Compound; Space group; System; Method; Remark; Result
monoclinic IGZO (InGaZnO4); P2/m, monoclinic; O interstitial, Ga and Zn ordered in rows, charge -2, atom: Zn with 6 O at 2.01 to 2.38 Å, 2.1 Å from the defect; PBEsol ΔSCF on r²SCAN geometries; such values missed their lab check, which had only other elements; Zn 2p binding energy shift with respect to the pristine bulk -0.92 eV
wurtzite ZnO; P63mc; Ca on Zn's site, neutral, 1e20 defects/cm³; HSE06 (partly with r²SCAN force constants) + T-matrix and Boltzmann transport; the same calculation in r2SCAN missed its lab check; "avg. phonon-defect scattering rate (ΔIFC only, f = 1.5 THz) 3.5 ns⁻¹; avg. phonon-defect scattering rate (ΔIFC only, f = 2 THz) 18 ns⁻¹; avg. phonon-defect scattering rate (ΔIFC only, f = 3 THz) 37 ns⁻¹; avg. phonon-defect scattering rate (ΔIFC only, f = 4 THz) 15 ns⁻¹"
reaction SiCl* + H* → HCl* + Si* on Mo/Si-terminated tetragonal MoSi2(110); -; -; optB88-vdW//rev-vdW-DF2; not checked against measurements; ΔrE for separately adsorbed species 0.78 eV
gaseous Ni(acac)⁺; -; triplet, cation of: (acetylacetonato)nickel; ωB97X-D3(BJ); -; zero-point vibrational energy 3.097 eV
4H-silicon carbide; -; Cl substitutional on C paired with a N substitutional on C, 4H polytype, charge +2, C1 symmetry, atom: the defect's N, with 3 Si as neighbours; HSE06 at r²SCAN's lattice; -; Einstein frequency along the stiffest axis (all other atoms fixed) 796 1/cm
Σ3 (112)[1-10] symmetric tilt grain boundary of CsCl-structured RuAl with substitutional Co on Al sites; -; solute coverage of 2.29 nm⁻²; r²SCAN + Landauer transport; "this method missed its lab check on pure metals' clean boundaries; what a magnetic solute adds depends strongly on the functional; the functionals differ on the solute's moment; may not be converged"; "excess specific resistance relative to the clean boundary 0.275 fΩ m²; specific resistance (resistance × area) 0.930 fΩ m²; mean electron reflectivity 56.0 %; Landauer conductance per unit area 0.6020 ×10¹⁵ S/m²"
bare Cu(111) surface; -; "MoO2Cl2 adsorbed on a full inhibitor layer of pyridine (bound by pyridine → C5H4N* + ½ H2; 4.7 per nm²), less one molecule per cell,, slab cell with a surface area of 1.48 nm²"; rev-vdW-DF2//r²SCAN+rVV10; "not checked against measurements; the inhibitors move aside, over an unknown barrier"; energy change on adsorption of the intact molecule (negative if bound) -1.09 eV
amorphous oxide of In and Zn in the atomic ratio 1:5; -; "Zn atom (bonded to 4 O; 3.53 Å from the defect) at an O vacancy holding two H (charge 0; as two H on metals; the missing O was bonded to 1 In and 3 Zn; nearest metals Zn at 2.0 Å, Zn at 2.1 Å, In at 2.4 Å, Zn at 2.6 Å and Zn at 2.6 Å)"; r²SCAN; "such values missed their lab check; a learned potential made the glass"; "QCC C_Q for Zn-67 13.2 MHz; asymmetry parameter of the nuclear quadrupole interaction 0.55"